Simulation summary

r2SCAN predicts that Al1 Cu1 Hf1 (Imm2, orthorhombic) has an average Bader charge of Hf of 1.34 e, an average Bader charge of Cu of -1.83 e and an average Bader charge of Al of 0.48 e.

r²SCAN+rVV10 predicts that Cs4CuAgAs2 (C2/m) has an average Bader charge of Cs of 0.69 e, an average Bader charge of Cu of -0.12 e, an average Bader charge of Ag of -0.25 e and an average Bader charge of As of -1.19 e.

r2SCAN gives Eu1 O4 Sb1 (P21/c, monoclinic) an average Bader charge of Eu of 2.14 e, an average Bader charge of Sb of 3.09 e and an average Bader charge of O of -1.31 e.

r²SCAN+rVV10 gives Ca5YTe6 (C2/m) an average Bader charge of Ca of 1.44 e, an average Bader charge of Y of 1.79 e and an average Bader charge of Te of -1.50 e.